Simulation summary

compound & system & theory & remark & intrinsic coercive field from the path's steepest slope (forward) [MV/cm] & intrinsic coercive field from the path's steepest slope (backward) [MV/cm] \\
\hline
polar Pca2₁ HfO2 containing Sc on 6.25% of cation sites together with compensating O-site vacancies on 1.56% of O sites & uniform switching through the tetragonal structure, (111) film, ε_biax = -1%, one quasirandom Hf30Sc2O63 cell & r²SCAN+rVV10 & this method missed its lab check; real films switch at far lower fields & 16.2 & 14.4 \\
polar orthorhombic (Pca21) HfO2 with Be on 3.12% of the cation sites and compensating vacancies on 1.56% of the O sites & (111) film at -2% biaxial strain, one quasi-random Hf31BeO63 cell, uniform polarization reversal with the polar and spacer layers swapping roles & r²SCAN & the same calculation in r2SCAN+rVV10 missed its lab check; real films switch at far lower fields & 12.9 & 21.5 \\
calcium- and zirconium-codoped wurtzite GaN, with 8.33% and 8.33% of cation sites occupied, respectively & Ga40Ca4Zr4N48 SQS (one configuration), (0001) film strained biaxially by -2%, homogeneous +P to -P or reverse switching through the layered hexagonal structure & LDA & the same calculation in r2SCAN+rVV10 missed its lab check; real films switch at far lower fields & 44.4 & 43.2 \\
wurtzite ZnO with Si on 4.17% of the cation sites and compensating vacancies on 4.17% of the cation sites & stress-free, one quasi-random Zn44Si2O48 cell, uniform polarization reversal through the layered hexagonal structure & PBEsol & the same calculation in r2SCAN+rVV10 missed its lab check; real films switch at far lower fields & 19.4 & 19.4 \\
polar orthorhombic (Pca21) HfO2 with Y on 12.5% of the cation sites and compensating vacancies on 3.12% of the O sites & (001) film at -2% biaxial strain, one quasi-random Hf28Y4O62 cell, uniform polarization reversal with oxygen crossing the cation planes, through Pbcm & PBEsol & the same calculation in r2SCAN+rVV10 missed its lab check; real films switch at far lower fields & 21.9 & 18.0 \\
polar orthorhombic (Pca21) HfO2 with N on 3.12% of the anion sites and compensating vacancies on 1.56% of the O sites & (111) film, 0% biaxial strain, Hf32O61N2 supercell, uniform switching with O crossing the cation planes via Pbcm & r²SCAN & the same calculation in r2SCAN+rVV10 missed its lab check; real films switch at far lower fields & 20.5 & 19.5 \\
selenium-substituted Zn0.67Mg0.33O in the wurtzite structure at an anion-site concentration of 4.17% & fully relaxed, one Zn32Mg16O46Se2 SQS, uniform switching through the layered hexagonal (P6_3/mmc) structure & LDA & the same calculation in r2SCAN+rVV10 missed its lab check; real films switch at far lower fields & 12.7 & 11.7 \\
polar Pca2₁ ZrO2 containing Nd on 6.25% of cation sites together with compensating O-site vacancies on 1.56% of O sites & (001) film, 0% biaxial strain, Zr30Nd2O63 SQS cell, homogeneous polarization switching via Pbcm with O crossing the cation planes & r²SCAN+rVV10 & this method missed its lab check; real films switch at far lower fields & 14.6 & 14.0 \\
polar orthorhombic (Pca21) HfO2 with La on 6.25% of the cation sites and compensating vacancies on 1.56% of the O sites & (111) film at 0% biaxial strain, one quasi-random Hf30La2O63 cell, uniform polarization reversal with the polar and spacer layers swapping roles & r²SCAN & the same calculation in r2SCAN+rVV10 missed its lab check; another path to the same state is lower; real films switch at far lower fields & 13.2 & 10.7 \\
lithium- and hafnium-codoped wurtzite GaN, with 8.33% and 16.7% of cation sites occupied, respectively & fully relaxed, one Ga36Hf8Li4N48 SQS, uniform switching through the layered hexagonal (P6_3/mmc) structure & r²SCAN & the same calculation in r2SCAN+rVV10 missed its lab check; real films switch at far lower fields & 23.2 & 24.4 \\
HfO2:S in the polar Pca21 orthorhombic phase, 1.56% anion-site substitution & mechanically free, Hf32O63S cell, homogeneous polarization reversal along the pathway through the tetragonal polymorph & PBEsol & the same calculation in r2SCAN+rVV10 missed its lab check; the tetragonal structure is no minimum here, so the path may pass by others; real films switch at far lower fields & 16.7 & 16.1 \\
polar orthorhombic (Pca21) HfO2 with Sc on 6.25% of the cation sites and Mo on 3.12% of the cation sites & stress-free, one quasi-random Hf29Sc2MoO64 cell, uniform polarization reversal with oxygen crossing the cation planes, through Pbcm & PBEsol & the same calculation in r2SCAN+rVV10 missed its lab check; real films switch at far lower fields & 18.1 & 18.0 \\
HfO2:(La,V) in the polar Pca2₁ phase, on 9.38% and 9.38% of cation sites respectively & stress-free, one Hf26La3V3O64 SQS, homogeneous ferroelectric reversal, oxygen shifting across the cation planes via the Pbcm phase & LDA & the same calculation in r2SCAN+rVV10 missed its lab check; the polar phase is strongly distorted; real films switch at far lower fields & 23.8 & 14.7 \\
wurtzite Al0.75Sc0.25N with Zr on 6.25% of the cation sites and compensating vacancies on 2.08% of the cation sites & (0001) film at -2% biaxial strain, one quasi-random Al32Sc12Zr3N48 cell, uniform polarization reversal through the layered hexagonal structure & r²SCAN+rVV10 & this method missed its lab check; real films switch at far lower fields & 28.2 & 27.9 \\
wurtzite Al0.67Sc0.33N with Zn on 2.08% of the cation sites and Hf on 2.08% of the cation sites & stress-free, one quasi-random Al30Sc16HfZnN48 cell, uniform polarization reversal through the layered hexagonal structure & r²SCAN & the same calculation in r2SCAN+rVV10 missed its lab check; real films switch at far lower fields & 12.2 & 11.5 \\
Mg-doped wurtzite ZnS with Mg on 33.3% of cation sites & fully relaxed, one Zn32Mg16S48 SQS, uniform switching through the layered hexagonal (P6_3/mmc) structure & r²SCAN+rVV10 & this method missed its lab check; real films switch at far lower fields & 31.1 & 31.0 \\
gallium- and gadolinium-codoped wurtzite AlN, with 12.5% and 12.5% of cation sites occupied, respectively & fully relaxed, one Al36Ga6Gd6N48 SQS, uniform switching through the layered hexagonal (P6_3/mmc) structure & PBEsol & the same calculation in r2SCAN+rVV10 missed its lab check; real films switch at far lower fields & 26.3 & 26.7 \\
polar orthorhombic (Pca21) Hf0.5Zr0.5O2 with Y on 6.25% of the cation sites and Ta on 6.25% of the cation sites & (001) film at -2% biaxial strain, one quasi-random Hf14Zr14Y2Ta2O64 cell, uniform polarization reversal through the tetragonal structure & PBEsol & the same calculation in r2SCAN+rVV10 missed its lab check; real films switch at far lower fields & 12.8 & 12.5 \\
wurtzite ZnO with silicon substituted on 2.08% of cation sites and a compensating cation-vacancy concentration of 2.08% of cation sites & fully relaxed, one Zn46SiO48 SQS, uniform switching through the layered hexagonal (P6_3/mmc) structure & r²SCAN & the same calculation in r2SCAN+rVV10 missed its lab check; real films switch at far lower fields & 18.7 & 18.9 \\
ZrO2:Se in the polar Pca21 orthorhombic phase, 1.56% anion-site substitution & mechanically free, Zr32O63Se cell, homogeneous polarization reversal along the pathway through the tetragonal polymorph & r²SCAN & the same calculation in r2SCAN+rVV10 missed its lab check; the tetragonal structure is distorted; real films switch at far lower fields & 11.4 & 19.9 \\
wurtzite Al0.75Sc0.25N with hafnium substituted on 6.25% of cation sites and a compensating cation-vacancy concentration of 2.08% of cation sites & Al32Sc12Hf3N48 SQS (one configuration), (0001) film strained biaxially by -2%, homogeneous +P to -P or reverse switching through the layered hexagonal structure & PBEsol & the same calculation in r2SCAN+rVV10 missed its lab check; real films switch at far lower fields & 24.6 & 24.4 \\
Cd-doped wurtzite ZnS with Cd on 8.33% of cation sites & fully relaxed, one Zn44Cd4S48 SQS, uniform switching through the layered hexagonal (P6_3/mmc) structure & PBEsol & the same calculation in r2SCAN+rVV10 missed its lab check; real films switch at far lower fields & 38.0 & 38.0 \\
wurtzite AlN with Y on 8.33% of the cation sites & (0001) film at -2% biaxial strain, one quasi-random Al44Y4N48 cell, uniform polarization reversal through the layered hexagonal structure & r²SCAN & the same calculation in r2SCAN+rVV10 missed its lab check; real films switch at far lower fields & 45.2 & 45.2 \\
Be-doped wurtzite ZnO with Be on 25% of cation sites & Zn36Be12O48 SQS (one configuration), (0001) film strained biaxially by +1%, homogeneous +P to -P or reverse switching through the layered hexagonal structure & PBEsol & the same calculation in r2SCAN+rVV10 missed its lab check; real films switch at far lower fields & 27.1 & 28.5 \\